NaSrPb3B3N6 in R-3m by DFT-HSE06 -> mean electron effective mass 0.35 m_e
Ni3AgAl4 in P4/mmm by PBEsol+DMFT -> largest lasting moment of a d shell in the paramagnet 0.045 μB, largest instantaneous moment of a d shell 0.933 μB, mass enhancement of the quasiparticles 1.117
tetragonal SnPd$_{4}$Ca$_{2}$Si$_{3}$ in #115, As incorporated on the Sn sublattice, 1 in every 4 substituted by HSE12 -> density of states within about 0.4 eV of the Fermi level 0.356 states/eV per atom
monoclinic BiCaSbO$_{4}$ in #12 by DFT-r2SCAN -> formation energy -1.91 eV/atom
NiBiO4 in I41md by DFT-PBEsol -> density of states within about 0.4 eV of the Fermi level 0.361 states/eV per atom, spin polarisation near the Fermi level -32.37 %, largest spin moment on one atom 0.647 μB
Cu2STe in I-42d, (110) surface, 7.7 Å film by WC -> calculated band gap 0.00 eV
trigonal In$_{2}$ZnLa$_{3}$ (10$\bar{1}$0) surface in #164, 9.4-Å-thick slab by DFT-r2SCAN -> surface energy 0.84 J/m2
rhombohedral CaS$_{2}$O$_{6}$ in #146, sheet, 2L by HISS -> calculated band gap 8.13 eV
tetragonal WFr$_{2}$OCl$_{5}$ (100) surface in #107, 14.3-Å-thick slab by DFT-r2SCAN -> mean distance to the nearest neighbour 2.514 Å, distance between the film's outermost nuclei 14.03 Å, shortest distance between two atoms 1.703 Å
tetragonal BiAgMg (001) surface in #129, 20.6-Å-thick slab by EV93 -> density of states within about 0.2 eV of the Fermi level 0.233 states/eV per atom
tetragonal Mo$_{5}$Ta$_{3}$ in #123, vanadium incorporated on the Mo sublattice (next to 2 Mo and 6 Ta), 1 in every 20 substituted by DFT-PBEsol -> substitution energy 0.20 eV
monoclinic ScSeS in #4 by MACE-MPA-0 (machine-learned potential) -> shear modulus (Hill average) 27.57 GPa, Young's modulus (Hill average) 70.28 GPa, Poisson's ratio (Hill average) 0.275, longitudinal speed of sound in a polycrystal 4.652 km/s, transverse speed of sound in a polycrystal 2.594 km/s, elastic Debye temperature 311.3 K